r2SCAN run on Ga1 N6 Sc5 (C2/m, monoclinic), lead on the scandium site (site 2 of 3), 1 in 15 finished: unit-cell edge length a = 5.506 Å, cell parameter along the b axis = 9.529 Å, lattice constant c = 5.502 Å, mean distance between the dopant and its 6 nearest neighbours = 2.328 Å, volumetric strain based on volume per atom = 1.556 %
PBEsol run on Ac1 Cs1 Te2 (R3̄m, rhombohedral), antimony on the tellurium site, 25% Sb (remark: doubtful: the moment doesn't fit the electron count, so bands are partly filled on this k-mesh) finished: total spin moment ms of the cell = 0.556 μB, maximum local spin moment = 0.330 μB
optB88-vdW run on A15 triniobium germanide (Pm3̄n, cubic) finished: DOS within ~0.4 eV of EF = 1.114 states/eV per atom
optB88-vdW run on CoPt3 (Pm-3m), (111) surface, 4.4 Å film finished: electron work function = 5.55 eV
PBEsol run on Ag3 Al3 Co2 (Cm, monoclinic) finished: cell volume per atom = 14.0 Å³/atom
PBEsol+DMFT run on TaNb2Al (P4/mmm) finished: largest long-lived d-shell local moment in the paramagnetic state = 0.104 μB, maximum equal-time d-shell moment = 1.749 μB, quasiparticle mass enhancement = 1.085
r2SCAN run on Ga2BN3 (Imm2), (100) surface, 8.8 Å film finished: VBM depth below vacuum = 5.56 eV
vdW-DF-C09 run on Cr1 Rh2 (I4/mmm, tetragonal) (remark: doubtful: it includes the strain energy of another functional's geometry) finished: E_f = -0.09 eV/atom